{"compound": "Zn3PBrI2", "space_group": "Pm", "system": "neutral iodine vacancy (V_I) (3-fold site), cell size N_atoms = 28", "method": "DFT (r2SCAN)", "total spin magnetic moment of the cell [μ_B]": 1, "maximum spin magnetic moment on a single atom [μ_B]": 0.091}
{"compound": "Pt3SSe2Te3", "space_group": "Cm", "system": "neutral selenium vacancy (V_Se) (site 2 of 2), cell size N_atoms = 27", "method": "DFT (LDA)", "DOS within ~0.4 eV of E_F [states/eV per atom]": 0.375}
{"compound": "Hg6TeS5", "space_group": "P1", "method": "DFT (r2SCAN)", "conduction-band effective mass [m₀]": 0.52}
{"compound": "MgHg3SeTe3", "space_group": "Pmm2", "method": "DFT (LDA)", "remark": "doubtful: it includes the strain energy of another functional's geometry", "formation energy [eV atom⁻¹]": -0.4}
{"compound": "Ta-Ru-Al compound Ta4Ru3Al", "space_group": "P4/mmm", "method": "hybrid DFT (HSE06)", "theoretical E_g [eV]": 0.0}
{"compound": "ordered RuCl2.5Br0.5", "space_group": "Amm2", "system": "substitutional tellurium on the chlorine site (Te_Cl) (site 1 of 3), site fraction 1/20", "method": "PET-OMAD-S (machine-learned potential)", "remark": "doubtful: it includes the strain energy of another functional's geometry", "substitutional energy [eV]": 1.1}
{"compound": "Pt-Cu-Al compound PtCu2Al", "space_group": "I-4m2", "system": "substitutional silicon on the aluminum site (Si_Al), site fraction 1/8", "method": "DFT-PBEsol", "substitutional energy [eV]": 0.7}
{"compound": "Hf4TiCN4", "space_group": "I4/m", "system": "neutral nitrogen vacancy (V_N), 30-atom supercell, referenced to the pure elements", "method": "SevenNet-0 (machine-learned potential)", "formation enthalpy [eV]": 3.4}
{"compound": "Cs2AlH4F", "space_group": "P4/mmm", "method": "DFT-PBEsol", "volume per atom [Å3/atom]": 19}
{"compound": "wurtzite ZnSe", "space_group": "P63mc", "system": "Sb substituting for Se, 1 in 18", "method": "hybrid DFT (HSE06)", "remark": "doubtful", "total spin magnetic moment of the cell [μ_B]": 1}
{"compound": "sodium peroxide (NaO)", "space_group": "Cmce", "system": "neutral fluorine interstitial (F_i), supercell size: 32 atoms, chemical potential limit: O-rich", "method": "MS-PBEl", "remark": "doubtful: it includes the strain energy of another functional's geometry", "formation enthalpy [eV]": -2.0}
{"compound": "Ba4PBiO", "space_group": "I4mm", "system": "(100) surface plane, 5.1 Å thin film", "method": "DFT-PBEsol", "surface energy per unit area [J/m²]": 0.4}
{"compound": "Mg2Nb2O7", "space_group": "C2/m", "system": "(010) surface, 4.4 Å film", "method": "N12-SX", "theoretical E_g [eV]": 5.5}
{"compound": "In8N3P2As3", "space_group": "Pm", "system": "substitutional selenium on the phosphorus site (Se_P) (site 2 of 2), site fraction 1/4", "method": "DFT-PBEsol", "substitutional energy [eV]": -0.9}
{"compound": "La2Cu2Ga", "space_group": "Immm", "method": "DFT (r2SCAN)", "lattice parameter a [Å]": 4.338, "cell parameter along the b axis [Å]": 5.511, "length of lattice vector c [Å]": 9.184, "density [g/cc]": 7.180, "average nearest-neighbour interatomic distance [Å]": 2.807, "shortest nearest-neighbor distance [Å]": 2.597}
{"compound": "La-Pt-Ni compound La3Pt3Ni", "space_group": "Imm2", "system": "(100) surface plane, 6.0 Å thin film", "method": "DFT (r2SCAN)", "average nearest-neighbour interatomic distance [Å]": 2.719, "film thickness measured between the outermost atomic centers [Å]": 4.193, "shortest nearest-neighbor distance [Å]": 2.413}